crystal	space group	case	theory	calculated electronic band gap [eV]
ZrAuAl	P6_3/mmc	uniaxial strain ε = -1.5% along [11-20]	DFT (LDA)	0.00